Computed values

formula & case & method & remark & core-level Rh 3d5/2 binding energy (from the Fermi level, calibrated to one measured line) [eV] & core-level Rh 3d5/2 binding-energy shift (relative to the substrate's own line) [eV] & initial-state part of the Rh 3d5/2 shift (relative to the substrate's own line) [eV] & final-state (screening) part of the Rh 3d5/2 shift (relative to the substrate's own line) [eV] \\
\hline
bare Rh(111) & surface Rh atom (bonded to H and 9 Rh; level with the adsorbate-free surface's top heavy atom; one of 3 alike) beside the adsorbed product of the step OH* → O* + H* (earlier: OH is adsorbed alone), coverage 1.01 per nm² & r²SCAN ΔSCF on r²SCAN+rVV10 geometries & the product may have lower forms & 306.82 & -0.40 & -0.44 & 0.04 \\